Computed values

Crystal, Symmetry, Case, Functional, Remark, Electron work function [eV]
cubic MoCoGa(110), "F-43m, no. 216", 5.9-Å-thick slab, r2SCAN+rVV10, -, 4.52
rhombohedral TiNbMo4Ru2(10-10), "R-3m, no. 166", 3.8-Å-thick slab, HSE12s, -, 3.86
tetragonal Hf2TaNi(110), "P4/mmm, no. 123", 11.0-Å-thick slab, PBEsol, -, 4.19
tetragonal BaRuP(100), "P4/nmm, no. 129", 6.0-Å-thick slab, HSE06, -, 2.90
tetragonal CaAu2Si2(100), "I4/mmm, no. 139", 6.5-Å-thick slab, r2SCAN, -, 4.15
rhombohedral Co2AgAl4(11-20), "R3m, no. 160", 7.0-Å-thick slab, r2SCAN, doubtful, 4.24
BaCo2N2, -, "(101)-cut slab, slab thickness of about 8 Å, surface indexed in the ordered cell", BEEF-vdW, -, 3.66
monoclinic Ca8Mg2Rh(001), "C2/m, no. 12", 13.4-Å-thick slab, r2SCAN-L, -, 2.90
trigonal Ru3Ir2Co(10-10), "P-3m1, no. 164", 6.9-Å-thick slab, PBEsol, -, 4.96
hexagonal Ta4CN3(11-20), "P-6m2, no. 187", 7.4-Å-thick slab, vdW-DF2, -, 4.81
tetragonal Pt2Ni3(110), "I4/mmm, no. 139", 7.6-Å-thick slab, r2SCAN+rVV10, -, 5.25
tetragonal BaAg2Zn2(100), "I4/mmm, no. 139", 4.7-Å-thick slab, WC, -, 2.89
tetragonal Nb6VPd(100), "I4/mmm, no. 139", 6.9-Å-thick slab, HSE06, -, 4.45
Y5CuTe4, I4/m, "(110) surface, 6.7 Å film", r2SCAN+SOC, -, 3.44
PdSn, -, "(110)-cut slab, film thickness ~10 Å", r2SCAN, -, 4.46
Sc2NbZn, P4/mmm, "(110) surface, 6.5 Å film", HSE06, -, 3.51